{"formula": "Mg2Cu3Bi", "sg": "R-3m, no. 166", "xc": "r2SCAN", "density of electronic states g(E) within roughly 0.2 eV on either side of the Fermi level [states/eV per atom]": 0.363}
{"formula": "InGa3As2Bi2", "sg": "Amm2, no. 38", "xc": "r2SCAN+D4", "density of electronic states g(E) within roughly 0.2 eV on either side of the Fermi level [states/eV per atom]": 0.032}
{"formula": "TiZrMo4", "sg": "F-43m", "xc": "MS2", "density of electronic states g(E) within roughly 0.2 eV on either side of the Fermi level [states/eV per atom]": 0.558}
{"formula": "NiSn4", "sg": "I4/mmm, no. 139", "case": "(001)-plane biaxial strain: +2.4%", "xc": "SCAN", "density of electronic states g(E) within roughly 0.2 eV on either side of the Fermi level [states/eV per atom]": 0.495}
{"formula": "Ba3LaO4", "sg": "C2/m, no. 12", "case": "(001)-plane biaxial strain: -4.5%", "xc": "LDA", "density of electronic states g(E) within roughly 0.2 eV on either side of the Fermi level [states/eV per atom]": 0.226}
{"formula": "NiSn", "sg": "P63/mmc", "case": "-0.75% uniaxial strain along [0001]", "xc": "OFR2", "density of electronic states g(E) within roughly 0.2 eV on either side of the Fermi level [states/eV per atom]": 0.505, "Fermi velocity averaged over the Fermi surface [10⁵ m/s]": 7.213, "elastic strain energy [meV per atom]": 0.427, "tension-positive uniaxial stress [GPa]": -1.146}
{"formula": "Sc2AuIn", "sg": "P4/mmm, no. 123", "case": "1 GPa", "xc": "r2SCAN", "density of electronic states g(E) within roughly 0.2 eV on either side of the Fermi level [states/eV per atom]": 0.672}
{"formula": "L12 TiIr3", "sg": "Pm-3m, no. 221", "case": "10 GPa", "xc": "r2SCAN+rVV10", "density of electronic states g(E) within roughly 0.2 eV on either side of the Fermi level [states/eV per atom]": 0.614, "Fermi velocity averaged over the Fermi surface [10⁵ m/s]": 5.104}
{"formula": "CaPd2Sn", "sg": "R-3m, no. 166", "xc": "r2SCAN", "density of electronic states g(E) within roughly 0.2 eV on either side of the Fermi level [states/eV per atom]": 0.476, "Fermi velocity averaged over the Fermi surface [10⁵ m/s]": 7.441}
{"formula": "Hg4SnSe3Te2", "sg": "R3m, no. 160", "xc": "r2SCAN", "remark": "doubtful", "density of electronic states g(E) within roughly 0.2 eV on either side of the Fermi level [states/eV per atom]": 0.312}
{"formula": "AlTaPt2", "sg": "Pmm2, no. 25", "xc": "PBEsol", "density of electronic states g(E) within roughly 0.2 eV on either side of the Fermi level [states/eV per atom]": 0.453, "Fermi velocity averaged over the Fermi surface [10⁵ m/s]": 4.638, "orientationally averaged unscreened plasma frequency [eV]": 4.473, "product of resistivity and electron mean free path, averaged over directions [10⁻¹⁶ Ω m²]": 13.59}
{"formula": "PdAuZn", "sg": "I4mm, no. 107", "xc": "HSE06", "density of electronic states g(E) within roughly 0.2 eV on either side of the Fermi level [states/eV per atom]": 0.277, "Fermi velocity averaged over the Fermi surface [10⁵ m/s]": 9.929}